Formula	Space group	System	Method	Remark	Result	experiment
Hf2IrAl5	C2/m	-	HSE06	-	formation energy -0.40 eV per atom	-
Cu7Ag	Fm-3m	-	LDA	-	bulk modulus 189 GPa	-
XeC2O4F2	C2/m	under biaxial strain of -4.5% in the (100) plane, other dimensions fixed	rVV10	without LO-TO splitting	highest zone-center phonon 2281 cm⁻¹	-
Rb2TlCl5	I4mm	-	r²SCAN+D3(BJ)	-	onset of strong absorption (10 per μm) 3.338 eV; reflectance at 589 nm 8.018 %; refractive index at 589 nm 1.790; extinction coefficient at 589 nm 0.000; refractive index at 193 nm 1.688; extinction coefficient at 193 nm 0.053	-
gallium(II) sulfide	Pnnm	Pnnm starting model	PBEsol	-	density 4.217 g/cm³	GaS (hexagonal (lamellar), P63/mmc): density 3.86 g/cm³
Mn2RhSe4	C2/m	magnetic configuration: parallel	vdW-DF-cx	-	largest spin moment on one atom 2.794 μB	-
YScInN3	Imm2	under uniaxial strain of -1.5% in the [001] direction	MS2	-	volume 12.8 Å³ per atom	-
MgGeBi2	P4/mmm	-	MS-B86bl	doubtful	density of states within about 0.2 eV of the Fermi level 0.493 states/eV per atom; mean Fermi velocity 9.332 10⁵ m/s	-
Hf2ZrSnO8	P-42m	-	AM05	-	onset of strong absorption (10 per μm) 4.260 eV; reflectance at 589 nm 16.69 %; refractive index at 589 nm 2.381; extinction coefficient at 589 nm 0.000; refractive index at 193 nm 2.477; extinction coefficient at 193 nm 1.081	-
Ge2Ga2S5	P-3m1	-	LDA	-	volume 18.2 Å³ per atom	-
CsHAs2MoO9	P2_1/c	-	PBEsol	doubtful: two programs disagree under PBEsol	electron effective mass 3.36 electron masses	-
Pd4InSn2Sb	Pmm2	keeping the Ni4InSn2Sb lattice	PBEsol	-	density of states within about 0.2 eV of the Fermi level 0.349 states/eV per atom; shear modulus (Hill average) 42.93 GPa; Young's modulus (Hill average) 121.7 GPa; Poisson's ratio (Hill average) 0.417; longitudinal speed of sound in a polycrystal 5.087 km/s; transverse speed of sound in a polycrystal 1.916 km/s	-